DFT results

PBEsol+D3(BJ) predicts that BeZn3Te4 [P-43m] (-0.75% biaxial strain in the (111) plane) (remark: without LO-TO splitting) has a highest zone-center phonon of 463 cm-1.